Compound & Symmetry & Case & Theory & Calculated band-gap energy [eV] & experiment \\
\hline
B1 MgS(001) surface & - & 7.8 Å thick & PBE & 2.80 & - \\
In$_{2}$Ga$_{3}$AlAs$_{6}$ & Cm, no. 8 & - & HSE06 & 1.03 & - \\
CrB-type CaSi & Cmcm & (001) surface, 15.6 Å film & r2SCAN & 0.00 & - \\
rhombohedral In$_{2}$O$_{3}$(0001) surface & - & 9.6 Å thick & HSE06@PBE & 2.99 & bulk In2O3 (corundum (α), R-3c): optical gap = 3.7 eV \\